Y8As3Te4S (R-3m), neutral sulfur-on-tellurium antisite defect (S_Te) (site 1 of 2), 32-atom simulation cell; r²SCAN; density of states within about 0.4 eV of the Fermi level 0.371 states/eV per atom
Sr2CaV2O7 (Amm2); r²SCAN; density of states within about 0.4 eV of the Fermi level 0.304 states/eV per atom
HfRh6Al5 (C2/m), neutral missing aluminum atom (v_Al) (site 2 of 3), 36-atom simulation cell; v2-sregTM; density of states within about 0.4 eV of the Fermi level 0.293 states/eV per atom
GaAl3N2Sb2 (Cmm2), germanium-on-antimony substitution (Ge_Sb), 1 out of 8; DFT-LDA; density of states within about 0.4 eV of the Fermi level 0.250 states/eV per atom
Pd2AgSn (P4/mmm), neutral native silver interstitial (Ag_i), 32-atom simulation cell; r²SCAN (remark: doubtful: a label or description may not fit the structure that was computed); density of states within about 0.4 eV of the Fermi level 0.394 states/eV per atom
Sc5SbTe4 (I4/m), neutral missing scandium atom (v_Sc) (next to 2 Sb and 4 Te), 30-atom simulation cell; GGA-PBEsol; density of states within about 0.4 eV of the Fermi level 0.590 states/eV per atom
Zr4ZnGaC2 (P-6m2), tantalum-on-zirconium substitution (Ta_Zr) (site 1 of 2), 1 out of 16; GGA-PBEsol; density of states within about 0.4 eV of the Fermi level 0.552 states/eV per atom
copper, substitutional beryllium atom (Be_Cu), doped with 6.25% beryllium; HSE; density of states within about 0.4 eV of the Fermi level 0.235 states/eV per atom
Au2Zn3Sn2 (P6_3/mmc); r2SCAN+SOC; density of states within about 0.4 eV of the Fermi level 0.310 states/eV per atom
Cu2Ag3Al4 (Fmm2); GGA-PBEsol; density of states within about 0.4 eV of the Fermi level 0.305 states/eV per atom; energy of mixing from Cu5Al4 and Ag5Al4 in the I4/mmm structure 35.63 meV/atom
MoIr3 (P63/mmc), Sr substituting for Mo, 1 in 6; TPSS; density of states within about 0.4 eV of the Fermi level 0.554 states/eV per atom
LaCuPdSb2 (Cmme), indium-on-antimony substitution (In_Sb) (4-fold site), 1 out of 12; r²SCAN; density of states within about 0.4 eV of the Fermi level 0.398 states/eV per atom
VNi7 (Amm2); r²SCAN; density of states within about 0.4 eV of the Fermi level 1.539 states/eV per atom
Y2RhAl8 (P4/mmm); HISS; density of states within about 0.4 eV of the Fermi level 0.236 states/eV per atom
YFeGe (I4/mmm), tin-on-germanium substitution (Sn_Ge), 1 out of 10; r²SCAN (remark: doubtful: it relaxed to a cell whose proportions differ from the given one's by over 8%); density of states within about 0.4 eV of the Fermi level 0.612 states/eV per atom; spin polarisation near the Fermi level -33.53 %; net spin moment of the cell 21.03 μB; largest spin moment on one atom 2.849 μB
Ni2Zn3Sn2 (P6_3/mmc), neutral missing zinc atom (v_Zn) (9-fold site), 42-atom simulation cell; GGA-PBEsol; density of states within about 0.4 eV of the Fermi level 0.331 states/eV per atom
CmSe2 (P4/nmm); DFT-LDA; density of states within about 0.4 eV of the Fermi level 0.275 states/eV per atom; largest spin moment on one atom 6.621 μB
Hf4NbVGe4 (P4/m); GGA-PBEsol; density of states within about 0.4 eV of the Fermi level 0.554 states/eV per atom; shear modulus (Hill average) 101.2 GPa; Young's modulus (Hill average) 250.4 GPa; highest zone-centre vibration of the computed cell 278.9 cm⁻¹; energy of mixing from Hf2NbGe2 and Hf2VGe2 in the P4/mbm structure 4.255 meV/atom; Poisson's ratio (Hill average) 0.237
Ba2Zn4InGe3 (P-4m2), neutral missing germanium atom (v_Ge) (4-fold site), 30-atom simulation cell; BEEF-vdW; density of states within about 0.4 eV of the Fermi level 0.324 states/eV per atom
BaIrP (P2_13); GGA-PBEsol; density of states within about 0.4 eV of the Fermi level 0.308 states/eV per atom
Pd8Zn2P (P4/mmm), aluminum-on-zinc substitution (Al_Zn), 1 out of 8; HSE; density of states within about 0.4 eV of the Fermi level 0.400 states/eV per atom
In8N7As (Pm), neutral missing indium atom (v_In) (site 8 of 8), 32-atom simulation cell; GGA-PBEsol; density of states within about 0.4 eV of the Fermi level 0.103 states/eV per atom
1T-PtSe2 (P-3m1), Ag substituting for Pt, 1 in 9; HSE06+D3(BJ); density of states within about 0.4 eV of the Fermi level 0.136 states/eV per atom
Hf2Mo2C3 (P-1), neutral native hafnium interstitial (Hf_i), 35-atom simulation cell; r2SCAN+SOC; density of states within about 0.4 eV of the Fermi level 0.373 states/eV per atom
ZrVCo (Imma); WC; density of states within about 0.4 eV of the Fermi level 1.144 states/eV per atom
Sr3Mg2Au4Ga2 (P-3m1); r²SCAN; density of states within about 0.4 eV of the Fermi level 0.487 states/eV per atom
Zr2NbPd (P4/mmm); r²SCAN; density of states within about 0.4 eV of the Fermi level 0.879 states/eV per atom
La2MnRh4Ge3 (P-4m2), neutral Rh vacancy (site 3 of 3), 30-atom cell; GGA-PBEsol (remark: not the ground state); density of states within about 0.4 eV of the Fermi level 0.627 states/eV per atom; spin polarisation near the Fermi level -11.43 %; net spin moment of the cell 10.94 μB; largest spin moment on one atom 3.537 μB
AgCuZn2 (I-4m2), neutral silver-on-zinc antisite defect (Ag_Zn) (site 1 of 2), 36-atom simulation cell; r2SCAN+SOC; density of states within about 0.4 eV of the Fermi level 0.232 states/eV per atom
Ti5Ga2C3 (R-3m), zinc-on-gallium substitution (Zn_Ga), 1 out of 8; vdW-DF2; density of states within about 0.4 eV of the Fermi level 0.411 states/eV per atom
Zr4S5SeTe2 (Pm), As substituting for S (site 5 of 5), 1 in 15; r2SCAN+D3(BJ); density of states within about 0.4 eV of the Fermi level 0.147 states/eV per atom
YbMgGe (Pnma); MS-PBEl; density of states within about 0.4 eV of the Fermi level 0.131 states/eV per atom